Simulation summary

orthorhombic CaAg2GeS4 (I222) | PET-OMat-S (machine-learned potential) | mean atomic volume 22.8 A^3/atom
cubic Cr2CoGe (F-43m) | r2SCAN meta-GGA (remark: doubtful) | mean atomic volume 12.9 A^3/atom
rhombohedral PdRuF6(10-10) (R-3), thickness t = 4.3 Å | DFT (PBEsol) | work function 7.20 eV
Rh3Ni (Pmmm), neutral Ni-on-Rh antisite (next to 2 Ni and 10 Rh), 32-atom cell, Rh-rich | DFT (PBEsol) (remark: doubtful: the cells may differ in a second way, such as a distortion that only some of them made, so their differences needn't come from the stated change) | E_form 0.09 eV